PBEsol ΔSCF on r²SCAN+rVV10 geometries run on Mo(110)-(2×1) with 0.5 ML of O in threefold hollow sites, surface Mo atom (bonded to O and 10 Mo, and to Cl of the adsorbate; 1.1 Å below the adsorbate-free surface's top heavy atom; one of 2 alike) beside adsorbed atomic Cl, adsorption density 0.89 nm⁻² finished: EB(Mo 3d5/2) (EF = 0, calibrated to one experimental line) = 228.04 eV, Mo 3d5/2 CLS relative to the substrate component = 0.15 eV